Task: estimate the HSE06 hybrid DFT result for Mg4TaNbN6 in Cm.
Answer: mean electron mass 0.85 electron masses

Task: estimate the GGA-PBEsol result for CuLa2O6Y in P2/m (remark: doubtful: two programs disagree under PBEsol).
Answer: mean electron mass 2.50 electron masses